Calculations on a Zn atom (bonded to 2 Ge of the surface) of the adsorbed product of the step ZnEt* → Zn* + Et* (earlier: ZnEt2 dissociates at its bond to Et) on bare Ge(100), with buckled dimers (p(2×2)) (coverage 0.78 per nm²) with r2SCAN ΔSCF on r2SCAN+rVV10 geometries (remark: not checked against measurements; the product may have lower forms) yield a core-level Zn 2p3/2 binding-energy shift (relative to Zn bonded to 2 C in gaseous ZnEt2) of -1.42 eV, an initial-state part of the Zn 2p3/2 shift (relative to Zn bonded to 2 C in gaseous ZnEt2) of 1.09 eV and a final-state (screening) part of the Zn 2p3/2 shift (relative to Zn bonded to 2 C in gaseous ZnEt2) of -2.51 eV.
Calculations on a surface Zn atom (bonded to 2 F and 2 O, and to Cl of the adsorbate; 1.2 Å below the adsorbate-free surface's top heavy atom) beside reacted AlCl3 (split into AlCl2 (on F and O) and Cl (on Zn)) on fluorinated wurtzite ZnO(10-10), with 11.9 F per nm² (coverage 0.75 per nm²) with r2SCAN ΔSCF on r2SCAN+rVV10 geometries (remark: its lab check passed, but had no case like this; the surface is metastable, as it has a lower form; other products may be lower) yield a core-level Zn 2p3/2 binding-energy shift (relative to the substrate's own line) of 0.47 eV, an initial-state part of the Zn 2p3/2 shift (relative to the substrate's own line) of -0.07 eV and a final-state (screening) part of the Zn 2p3/2 shift (relative to the substrate's own line) of 0.54 eV.